First-principles data

formula & symmetry & case & theory & remark & result \\
\hline
bare Ru(0001) & - & C atom (in C10H24N3W; bonded to N and 3 C; one of 2 alike) of reacted W(NtBu)2(NMe2)2 (split into C10H24N3W (on Ru) and C2H6N (on Ru)), coverage 0.63 per nm² & PBEsol ΔSCF on r²SCAN+rVV10 geometries & not checked against measurements; other products may be lower & core-level C 1s binding-energy shift (relative to C bonded to N and 3 C in gaseous W(NtBu)2(NMe2)2, after adding the adsorbate-free surface's work function) 0.03 eV \\
bare Mo(110) & - & C atom (bonded to H and 2 C, and to Mo of the surface; C-C 1.43 to 1.45 Å, C-surface Mo 2.58 Å; one of 2 alike) of intact adsorbed benzotriazole, coverage 0.89 per nm² & RPBE ΔSCF on r²SCAN+rVV10 geometries & not checked against measurements & core-level C 1s binding-energy shift (relative to C bonded to H and 2 C in gaseous benzotriazole, 1.38 and 1.41 Å from its heavy neighbours, after adding the adsorbate-free surface's work function) -1.43 eV \\
pristine α-Al2O3(0001) & - & C atom (in C4H12NSi; bonded to 3 H and N; one of 2 alike) of reacted SiMe2(NMe2)2 (split into C4H12NSi (on Al and O) and C2H6N (on Al)), surface coverage 0.73 nm⁻² & r²SCAN ΔSCF on r²SCAN+rVV10 geometries & not checked against measurements; other products may be lower & core-level C 1s binding-energy shift (relative to C bonded to 3 H and N in gaseous SiMe2(NMe2)2) -0.16 eV; initial-state part of the C 1s shift (relative to C bonded to 3 H and N in gaseous SiMe2(NMe2)2) 0.75 eV; final-state (screening) part of the C 1s shift (relative to C bonded to 3 H and N in gaseous SiMe2(NMe2)2) -0.91 eV \\
β-Si3N4(0001) (6.0 NH2/nm², 6.0 NH/nm²) & - & C atom (in C6H16HfN2; bonded to 2 H, N and C; one of 2 alike) of the adsorbed product of the step N-H* + N-Hf(NEtMe)3* → (N)2Hf(NEtMe)2* + HNEtMe (earlier: Hf(NEtMe)4 binds at N-H and loses NEtMe as HNEtMe), surface coverage 0.67 nm⁻² & PBEsol ΔSCF on r²SCAN+rVV10 geometries & not checked against measurements; the product may have lower forms & core-level C 1s binding-energy shift (relative to C bonded to 2 H, N and C in gaseous Hf(NEtMe)4) -1.43 eV \\
amorphous SiO2 bearing 4.1 OH groups per square nanometer & - & C atom (in a molecule with no bond to the surface; bonded to 3 H and Si; one of 3 alike) of intact adsorbed trimethyl(pyrrolidino)silane, surface coverage 0.69 nm⁻² & HSE06 ΔSCF on r²SCAN+rVV10 geometries & not checked against measurements; one small patch, and a learned potential made the glass; the surface is metastable, as it has a lower form; at best metastable, as a reacted form is lower & core-level C 1s binding-energy shift (relative to C bonded to 3 H and Si in gaseous SiMe3(NC4H8)) 0.52 eV \\
clean Rh(111) & - & C atom (bonded to 3 H and N; one of 8 alike) of intact adsorbed Sn(NMe2)4, surface coverage 1.01 nm⁻² & r²SCAN ΔSCF on r²SCAN+rVV10 geometries & not checked against measurements; partly dissociated, with a bond stretched by over 18%; at best metastable, as a reacted form is lower; the hole is probably overscreened in this small cell; a charge-transfer final state, so the main line may lie higher & core-level C 1s binding-energy shift (relative to C bonded to 3 H and N in gaseous Sn(NMe2)4, after adding the adsorbate-free surface's work function) -0.66 eV; final-state (screening) part of the C 1s shift (relative to C bonded to 3 H and N in gaseous Sn(NMe2)4, after adding the adsorbate-free surface's work function) -1.60 eV \\
SiO2 on the polar faces of 4H-SiC (model 4) & - & C atom (bonded to 3 Si at 1.80 Å; 0.0 Å from the defect's centre; 0.8 Å into the 4H-SiC from the interface at the C face (000-1) of 4H-SiC) at a C dangling bond (backed by three Si) (charge -1; 0.8 Å into the 4H-SiC from the interface at the C face (000-1) of 4H-SiC) in a stack & r²SCAN ΔSCF on HSE06 geometries & atoms' shifts narrowly missed their lab check; one small model of the interface & core-level C 1s binding-energy shift (relative to the mean line inside the 4H-SiC without the defect) -1.84 eV \\
clean monoclinic HfO2(-111) surface & - & C atom (bonded to 3 H and C; one of 2 alike) of intact adsorbed acetylacetone (enol), surface coverage 0.76 nm⁻² & PBEsol ΔSCF on r²SCAN+rVV10 geometries & not checked against measurements; at best metastable, as a reacted form is lower & core-level C 1s binding-energy shift (relative to C bonded to 3 H and C in gaseous Hacac, 1.49 Å from its heavy neighbour) -1.23 eV \\
clean Al(111) & - & C atom (bonded to 3 H and O) of intact adsorbed MeOH, surface coverage 0.91 nm⁻² & RPBE ΔSCF on r²SCAN+rVV10 geometries & not checked against measurements & core-level C 1s binding-energy shift (relative to C bonded to 3 H and O in gaseous MeOH, after adding the adsorbate-free surface's work function) -1.41 eV \\
adsorbate-free Si(100) with buckled Si-Si dimers in a p(2×2) arrangement & - & C atom (bonded to 2 O and C, and to Si of the surface) of intact adsorbed CF3COOH, surface coverage 0.85 nm⁻² & PBEsol ΔSCF on r²SCAN+rVV10 geometries & not checked against measurements; at best metastable, as a reacted form is lower & core-level C 1s binding-energy shift (relative to C bonded to 2 O and C in gaseous CF3COOH) -3.99 eV \\
HfZrO4 & Pc & C on O's site next to N on O's site, polar orthorhombic phase, Hf and Zr in alternate (001) planes, charge +1, on the O site with 2 Hf at 2.12 to 2.24 Å and 2 Zr at 2.15 to 2.26 Å and the O site with 2 Hf at 2.13 to 2.25 Å and 2 Zr at 2.13 to 2.26 Å, atom: C with 1 N at 1.32 Å, 2 Zr at 2.20 to 2.23 Å and 2 Hf at 2.52 to 2.88 Å, part of the defect & r²SCAN ΔSCF & such values missed their lab check & core-level C 1s binding-energy shift (relative to C on O's site at charge -2) 4.72 eV; initial-state part of the C 1s shift (relative to C on O's site at charge -2) 4.33 eV; final-state (screening) part of the C 1s shift (relative to C on O's site at charge -2) 0.39 eV \\
pristine NiAl(110) & - & C atom (bonded to 3 H and C; one of 2 alike) of intact adsorbed HNEt2, surface coverage 1.08 nm⁻² & r²SCAN ΔSCF on r²SCAN+rVV10 geometries & not checked against measurements; the hole is probably overscreened in this small cell & core-level C 1s binding-energy shift (relative to C bonded to 3 H and C in gaseous HNEt2, after adding the adsorbate-free surface's work function) -0.50 eV; final-state (screening) part of the C 1s shift (relative to C bonded to 3 H and C in gaseous HNEt2, after adding the adsorbate-free surface's work function) -1.86 eV \\
4H-SiC & P63mc & H–H defect pair (H_{i}–H_{i}), 4H polytype, charge 0, atom: C with 4 Si at 1.87 to 1.92 Å, 2.0 Å from the defect & PBEsol ΔSCF on r²SCAN geometries & such values missed their lab check & core-level C 1s binding-energy shift (relative to the same site in the perfect crystal) 0.07 eV; core-level C 1s binding-energy shift (relative to the mean over C's sites in the perfect crystal) 0.05 eV \\
clean W(110) & - & C atom (in CH3In; bonded to 3 H and In) of reacted InMe3 (split into CH3In (on W) and 2 × CH3 (on W)), surface coverage 0.88 nm⁻² & r²SCAN ΔSCF on r²SCAN+rVV10 geometries & not checked against measurements; other products may be lower; a charge-transfer final state, so the main line may lie higher & core-level C 1s binding-energy shift (relative to C bonded to 3 H and In in gaseous InMe3, after adding the adsorbate-free surface's work function) -0.90 eV; final-state (screening) part of the C 1s shift (relative to C bonded to 3 H and In in gaseous InMe3, after adding the adsorbate-free surface's work function) -2.05 eV \\
bare Ir(111) & - & C atom (bonded to 3 H and O) of intact adsorbed MeOH, coverage 0.98 per nm² & PBEsol ΔSCF on r²SCAN+rVV10 geometries & not checked against measurements & core-level C 1s binding-energy shift (relative to C bonded to 3 H and O in gaseous MeOH, after adding the adsorbate-free surface's work function) -1.01 eV \\
bare NiSi (010) substrate (Pnma axes, b < a, c) & - & C atom (bonded to 3 H and Zn) of intact adsorbed ZnMe2, surface coverage 0.89 nm⁻² & r²SCAN ΔSCF on r²SCAN+rVV10 geometries & not checked against measurements; the thin slab distorts; the surface is metastable, as it has a lower form; at best metastable, as a reacted form is lower & core-level C 1s binding-energy shift (relative to C bonded to 3 H and Zn in gaseous ZnMe2, after adding the adsorbate-free surface's work function) -2.14 eV; initial-state part of the C 1s shift (relative to C bonded to 3 H and Zn in gaseous ZnMe2, after adding the adsorbate-free surface's work function) 0.81 eV; final-state (screening) part of the C 1s shift (relative to C bonded to 3 H and Zn in gaseous ZnMe2, after adding the adsorbate-free surface's work function) -2.95 eV \\